Calculated properties

formula  space group  system  theory  remark  result
orthorhombic PdSi  -  Ge-for-Pd substitution, 1/16 substitution  r2SCAN+SOC  -  average DOS within approximately ±0.4 eV of the Fermi level 0.313 states/eV per atom
UMoC2  Pnma  (100) surface, 11.2 Å film  hybrid DFT (HSE06)  -  average DOS within approximately ±0.2 eV of the Fermi level 0.469 states/eV per atom
rhombohedral platinum selenide (PtSe₂)  No. 166  atomically thin sheet, 1L  r2SCAN+rVV10  -  formation energy per atom -0.35 eV atom⁻¹
tetragonal PdCu₈ intermetallic  No. 139  (100) slab, film thickness 15.3 Å  DFT (r2SCAN)  -  work function 4.40 eV
tetragonal barium iridium zinc nitride (Ba₂IrZnN)  No. 123  Cu-for-Zn substitution, with 25% copper  DFT (LDA)  -  average DOS within approximately ±0.4 eV of the Fermi level 0.493 states/eV per atom
K2BaThS4  P2/m  neutral Ba vacancy, 32-atom cell  hybrid DFT (HSE06)  -  calculated max. energy gap near E_F 2.774 eV; calculated energy separation between the highest filled and lowest empty states 0.000 eV; net magnetic moment of the simulation cell (spin only) 2 Bohr magnetons; largest atomic spin magnetic moment 0.340 Bohr magnetons
orthorhombic cerium gallium oxide (CeGaO₃)  No. 62  -  BLYP  -  calculated band gap E_g 0.00 eV
rhombohedral CoPt₃Ni₃ intermetallic  No. 160  (112̄0) slab, film thickness 4.0 Å  DFT (PBEsol)  -  work function 4.99 eV
monoclinic magnesium lead selenide (MgPb₄Se₅)  No. 12  -  rev-vdW-DF2  doubtful: it includes the strain energy of another functional's geometry  formation energy per atom -0.70 eV atom⁻¹
hexagonal strontium zinc silicide (SrZnSi)  No. 194  (112̄0) slab, film thickness 8.5 Å  r2SCAN+D3(BJ)  -  surface energy per unit area 1.19 J m-2
monoclinic rhodium cobalt selenide (Rh₂CoSe₆)  No. 12  (110) slab, film thickness 7.2 Å  DFT (r2SCAN)  -  calculated band gap E_g 0.00 eV
Ba₂Zn intermetallic  -  (110)-oriented film, thickness of about 12 Å, with substitution of the outermost Ba by Ca  hybrid DFT (HSE06)  -  calculated band gap E_g 0.00 eV
orthorhombic Co₄V₂Si₃Ge  No. 38  -  PET-OMat-S (machine-learned potential)  -  transverse elastic wave velocity in the polycrystal 2.731 km/s; Debye characteristic temperature from elastic data 392.2 K
WSTe  R3m  sheet, 4 layers  HSE06+D3  doubtful  electron affinity χ 2.99 eV
orthorhombic ZrIr intermetallic  No. 63  -  DFT (PBEsol)  -  formation energy per atom -0.85 eV atom⁻¹
monoclinic Sc₄Au₃In intermetallic  No. 12  -  mBEEF  -  calculated band gap E_g 0.00 eV
Ir₂Pt intermetallic  -  (010)-oriented film, thickness of about 12 Å, with substitution of the outermost Ir by Cu  hybrid DFT (HSE06)  -  work function 4.93 eV
(112̄0)-oriented trigonal Sn₃Ge₄C surface  No. 156  film thickness 10.1 Å  r2SCAN+rVV10  -  calculated band gap E_g 0.00 eV
rhombohedral hafnium zirconium niobium nitride (HfZr₂NbN₄)  No. 166  -  r2SCAN+SOC  -  average DOS within approximately ±0.4 eV of the Fermi level 0.341 states/eV per atom
alpha-RbN3  I4/mcm  -  hybrid DFT (HSE06)  -  calculated max. energy gap near E_F 5.553 eV; calculated energy separation between the highest filled and lowest empty states 5.553 eV
monoclinic Sn₆AsTe₃S₂  No. 12  Ga-for-Sn substitution (site 1 of 2), 1/18 substitution  DFT (r2SCAN)  doubtful: it includes the strain energy of another functional's geometry  energy of substitution 0.28 eV
BaSr2Cu  R3m  -  DFT (r2SCAN)  -  lattice constant a 4.457 Å; cell parameter along the c axis 32.74 Å
tetragonal Hf₄Ir₃Zn intermetallic  No. 139  neutral interstitial B, 32 atoms/cell  r2SCAN+SOC  -  average DOS within approximately ±0.4 eV of the Fermi level 0.503 states/eV per atom
rhombohedral Ta₂Co₃Au₂ intermetallic  No. 166  -  DFT (r2SCAN)  doubtful: a missing or small moment may come from starting with too little spin, or none  formation energy per atom -0.01 eV atom⁻¹